First-principles data

Compound  Symmetry  Case  Method  Remark  Result
PbSi2S  #8  1.5 GPa  DFT (LDA)  -  density of states within about 0.4 eV of the Fermi energy 0.268 states/eV per atom
ordered PdSi0.25Ge0.75  #11  12 GPa  DFT-r2SCAN  -  density of states within about 0.4 eV of the Fermi energy 0.248 states/eV per atom
VWMo2Si8  I-4m2  -  SCAN  doubtful: the average over energy may be far from the value at the Fermi level itself, and can even change the other way  density of states within about 0.4 eV of the Fermi energy 0.248 states/eV per atom
Co2PAs2Cl  #4  [001]–[010] shear strain: +1.2%  DFT-PBEsol  doubtful: the average over energy may be far from the value at the Fermi level itself, and can even change the other way  density of states within about 0.4 eV of the Fermi energy 0.355 states/eV per atom
Mo2CuNiAl8  #123  (100) plane strained biaxially by -1.2%  DFT-r2SCAN  -  density of states within about 0.4 eV of the Fermi energy 0.184 states/eV per atom; strain energy Es 3.401 meV atom⁻¹; avg. in-plane stress (+ = tension) -2.670 GPa
MoCo  R-3m  -0.75% biaxial strain in the (0001) plane  DFT-PBE  -  density of states within about 0.4 eV of the Fermi energy 1.113 states/eV per atom; largest on-site spin moment 0.967 μ_B; strain energy Es 2.351 meV atom⁻¹; avg. in-plane stress (+ = tension) -3.989 GPa
AuIn  #156  (0001) plane strained biaxially by -2%  PBE+D3  -  density of states within about 0.4 eV of the Fermi energy 0.338 states/eV per atom
Ta2NbV3N6  P-6  +3% biaxial strain in the (0001) plane  DFT-PBEsol  doubtful: the average over energy may be far from the value at the Fermi level itself, and can even change the other way  density of states within about 0.4 eV of the Fermi energy 0.241 states/eV per atom
WMo6C7  #187  (11-20) plane strained biaxially by +0.8%  DFT-PBEsol  -  density of states within about 0.4 eV of the Fermi energy 0.215 states/eV per atom; strain energy Es 3.172 meV atom⁻¹; avg. in-plane stress (+ = tension) 6.461 GPa
Mg5Co9As7  #174  at the lattice parameters of Mg5Co9P7  DFT-PBE  -  density of states within about 0.4 eV of the Fermi energy 0.634 states/eV per atom
W5Ge3Si7  Fmm2  +2% uniaxial strain along [100]  DFT-PBE  -  density of states within about 0.4 eV of the Fermi energy 0.174 states/eV per atom; strain energy Es 6.902 meV atom⁻¹; uniaxial tensile stress (negative in compression) 7.752 GPa
ordered W0.125Mo0.875N  #8  6 GPa  revPBE  -  density of states within about 0.4 eV of the Fermi energy 0.403 states/eV per atom